First-principles data

the reactant complex of the gas-phase protolysis In(CH3)3 + CH3CH2OH → In(CH3CH2O)(CH3)2 + CH4, singlet by ωB97X-D3(BJ) → d(H–C) for the bond formed by the reaction 3.02 Å, Mayer bond order of the H–C bond formed in the reaction 0.00
product complex of the gas-phase protolysis Rh(EtCp)(chd) + HCl → Rh(chd)Cl + EtCpH, singlet; EtCpH: 1-ethylcyclopentadiene, chd: 1,3-cyclohexadiene by ωB97X-D3(BJ) → d(H–C) for the bond formed by the reaction 1.10 Å, Mayer bond order of the H–C bond formed in the reaction 0.93
the product complex of the gas-phase protolysis MnCp2 + HCOOH → Mn(HCOO)Cp + CpH, sextet by ωB97X-D3(BJ) → d(H–C) for the bond formed by the reaction 1.10 Å, Mayer bond order of the H–C bond formed in the reaction 0.90
pre-reaction complex of the gas-phase protolysis Ta(CH3O)2(CH3)Cl2 + CH3OH → Ta(CH3O)3Cl2 + CH4, spin multiplicity 1 by ωB97X-D3(BJ) → d(H–C) for the bond formed by the reaction 2.30 Å, Mayer bond order of the H–C bond formed in the reaction 0.00
transition state for the gas-phase protolysis reaction B(CH3)(OCH3)2 + CH3OH → B(OCH3)3 + CH4, via the spin-singlet route by ωB97X-D3(BJ) → H-C distance (forming bond) 1.43 Å, forming-bond H-C Mayer BO 0.39
transition state for the gas-phase protolysis reaction In(CH3)2(OH) + H2O → In(CH3)(OH)2 + CH4, via the spin-singlet route by ωB97X-D3(BJ) → H-C distance (forming bond) 1.42 Å, forming-bond H-C Mayer BO 0.47
product complex of the gas-phase protolysis MoHCp(CO)3 + HI → MoHI(CO)3 + CpH, spin multiplicity 1 by ωB97X-D3(BJ) → d(H–C) for the bond formed by the reaction 1.10 Å, Mayer bond order of the H–C bond formed in the reaction 0.94
transition state for the gas-phase protolysis reaction Ta(CH3)2Cl3 + HCl → Ta(CH3)Cl4 + CH4, via the spin-singlet route by ωB97X-D3(BJ) → H-C distance (forming bond) 1.59 Å, forming-bond H-C Mayer BO 0.20
transition state for the gas-phase protolysis reaction Ga(C2H5)3 + PH3 → Ga(C2H5)2(PH2) + C2H6, via the spin-singlet route by ωB97X-D3(BJ) → H-C distance (forming bond) 1.56 Å, forming-bond H-C Mayer BO 0.27
gas-phase protolysis MoHCp(CO)3 + HCOOH → MoH(HCOO)(CO)3 + CpH by ωB97X-D3(BJ) → newly formed H–C bond distance in product 2 1.11 Å, second-product Mayer bond order for the newly created H–C bond 0.92
transition state of the gas-phase protolysis Cu(P(CH3)3)Cp + N2H4 → Cu(P(CH3)3)(NH2NH) + CpH, via the spin-singlet route by ωB97X-D3(BJ) → H-C distance (forming bond) 1.21 Å, forming-bond H-C Mayer BO 0.70